DFT results

## CsCuThTe<sub>3</sub> (No. 63)
r2SCAN+rVV10 results
net moment: 0.00 μB/atom

## TlAgLu<sub>2</sub>Se<sub>4</sub> (No. 166)
r2SCAN+rVV10 results
net moment: 0.00 μB/atom

## Cu<sub>2</sub>GaBS<sub>4</sub> (No. 82)
DFT (r2SCAN) results
net moment: 0.00 μB/atom

## Li4Yb3SnBi2 (I4mm)
r2SCAN+rVV10 results
net moment: 0.00 μB/atom

## LaIrAl<sub>2</sub> (No. 63)
DFT (r2SCAN) results
net moment: 0.00 μB/atom

## SeOBr<sub>2</sub> (selenium oxybromide) (No. 8)
r2SCAN+D4 results
net moment: 0.00 μB/atom

## Ba<sub>2</sub>Mg<sub>14</sub>Ru<sub>3</sub> (No. 166)
DFT (r2SCAN) results
net moment: 0.20 μB/atom

## KCrO<sub>2</sub> (potassium chromite) (No. 166)
hybrid DFT (HSE06) results
net moment: 0.00 μB/atom

## monoclinic cadmium hydroxide
r2SCAN+D4 results
net moment: 0.00 μB/atom

## Cs2CuSb (Cmcm)
hybrid DFT (HSE06) results
net moment: 0.00 μB/atom

## Hf<sub>3</sub>N<sub>2</sub> (No. 164)
r2SCAN+rVV10 results
net moment: 0.00 μB/atom

## Rb<sub>2</sub>NaMoF<sub>6</sub> (No. 225)
r2SCAN+U results
remark: the magnetic order is undecided
net moment: 0.30 μB/atom